Q: What does a mean-field microkinetic model on r²SCAN+rVV10//rev-vdW-DF2 (worse than guessing on published processes) give for thermal Ir ALD on Ir(111) using (MeCp)Ir(COD) followed by O$_3$ and then H$_2$ (doses: 10 Pa for 2 s then 100 Pa for 10 s then 100 Pa for 10 s, with 5 s purges, cod: 1,5-cyclooctadiene) (remark: this model missed its lab check; the model has no sink for the precursor's carbon, so any that stays limits growth)?
A: The ALD window start temperature (temperature scan 50 to 400 °C) is 275 °C.